DFT results

A neutral O vacancy in IrO2 (P42/mnm) (24-atom cell) was studied in r²SCAN, where its mean outward NN displacement Δr around the defect equals -0.131 angstrom and its largest host-atom relaxation distance equals 0.206 angstrom.

RbKBr2 (P4/mmm) was studied in PBE+D3(BJ), where its average volume per atom equals 32.7 Å³/atom.

Within GGA-PBE, a neutral P-on-As antisite (site 2 of 3) in a sheet of Si2AsP (36-atom cell) (remark: doubtful) is found to have a CBM depth below vacuum of 3.93 eV.

Within LDA, Mn2FeGe (Ama2) is found to have an electronic density of states near the Fermi level (within about 0.2 eV) of 0.884 states/eV per atom, an electron spin polarization in an energy window around EF of 17.98 % and a maximum atom-resolved spin moment of 2.025 Bohr magnetons.

Within PET-OMat-S (machine-learned potential), GeNiPtSi (P4mm) is found to have an average volume per atom of 14.2 Å³/atom.

In experiments on bulk SZn (4H, P63mc), the band gap is 3.85 eV. The (101̄0) facet of 4H-SZn (16.7 Å thick) was studied in HSEsol, where its calculated energy band gap equals 2.86 eV.

Within r2SCANh, AlAs₆Ga₃Sc₂ (P31m) is found to have a calculated energy band gap of 1.76 eV.

In experiments on bulk MgTe (β, wurtzite, P63mc), the band gap is 3.49 eV (direct). The (112̄0) facet of wurtzite MgTe (6.8 Å thick) was studied in r²SCAN, where its calculated energy band gap equals 3.20 eV.